BiI (bismuth monoiodide) (space group #216) was studied in PET-OMat-S (machine-learned potential) (remark: doubtful: it includes the strain energy of another functional's geometry), where its energy relative to the C2/m (form 1) phase equals 850.6 meV/atom. Hf4CN3 (space group #12) (C2/m configuration 2 prior to optimization) was studied in PET-MAD-S 1.6 (machine-learned potential), where its energy relative to the C2/m (form 1) phase equals -4.95 meV/atom.